With DFT (r2SCAN), we obtain for Pd2CuGa (space group I4/mmm) a worst-axis resistivity scaling figure of merit ρ0 × λ of 14.1 ×10⁻¹⁶ Ω m².

With DFT (r2SCAN), we obtain for Ni2Zn (space group Pnma) a worst-axis resistivity scaling figure of merit ρ0 × λ of 14.6 ×10⁻¹⁶ Ω m² and a degree of spin polarization of the current of 40 %.

With DFT (r2SCAN), we obtain for YbHg3 (space group P6_3/mmc) a worst-axis resistivity scaling figure of merit ρ0 × λ of 12.9 ×10⁻¹⁶ Ω m².

Calculations on LaYCo2Si2 (space group P4mm) with DFT (r2SCAN) yield a worst-axis resistivity scaling figure of merit ρ0 × λ of 72.3 ×10⁻¹⁶ Ω m².